First-principles data

r2SCAN meta-GGA run on germanium (space group Fd-3m) substitutionally doped with indium to 3.4×10²⁰ atoms/cm³ (0.781 atomic percent), periodic dopants in charge state q = 0, undoped lattice parameters from r2SCAN, w/o SOC, CB edge taken as Ec(L) (remark: not checked against measurements) finished: free-hole-to-acceptor ratio p/NA = 1